Simulation summary

Calculations on tetragonal Cl1 I1 Pb1 (P4/nmm, #129) with HSE06 yield a theoretical band gap of 3.48 eV. With LDA, we obtain for tetragonal Se1 Si1 Zr1 (P4/nmm, #129) a theoretical band gap of 0.00 eV. With revTPSS, we obtain for tetragonal Ba1 Bi1 Cd1 F1 (P4/nmm, #129) a theoretical band gap of 0.27 eV. With r²SCAN, we obtain for hexagonal Ge1 Mn2 (P63/mmc, #194) a theoretical band gap of 0.00 eV. With SCAN, we obtain for cubic Al1 La1 O3 (Pm-3m, #221) (lattice fixed to that of LaGaO3) a theoretical band gap of 3.84 eV. When unstrained Al1 La1 O3 (perovskite) is measured, the band gap is 5.6 eV (d-state bandgap). Calculations on Nb2GaC (R-3m) with HSE12s yield a theoretical band gap of 0.00 eV. With HSE06, we obtain for rhombohedral Ni3 Te4 (R-3m, #166) (P = 5 GPa) a theoretical band gap of 0.00 eV. Calculations on tetragonal Ni8 Pt1 (I4/mmm, #139) with PBEsol yield a theoretical band gap of 0.00 eV. Calculations on rhombohedral Ga2 Hf1 Mg1 O6 (R3, #146) (+3% [0001] uniaxial strain, lateral dimensions fixed) with GLLB-SC yield a theoretical band gap of 5.77 eV. Calculations on tetragonal Co1 N1 Rh1 Sr2 (P4/mmm, #123) with HSE06 yield a theoretical band gap of 0.00 eV. With HSE06, we obtain for monoclinic Co1 Fe1 Ge4 Y2 (C2, #5) ((001)-plane biaxial strain: +0.75%) a theoretical band gap of 0.00 eV. With HSE06, we obtain for trigonal Ba1 Cr1 O6 P1 (P312, #149) (lattice fixed to that of BaMoPO6) a theoretical band gap of 1.71 eV.